Q: What does HSE06 ΔSCF on r2SCAN+rVV10 geometries give for a surface Hf atom (bonded to 6 O, and to N of the adsorbate; 1.1 Å below the adsorbate-free surface's top heavy atom) beside intact adsorbed aniline on bare, unpassivated (1̄11) surface of the monoclinic polymorph of HfO₂ (surface concentration Γ = 0.76 nm⁻²) (remark: its lab check passed, but had no case like this; less sure for a transition metal in a compound)?
A: The Hf 4f7/2 CLS relative to the substrate component is 0.18 eV.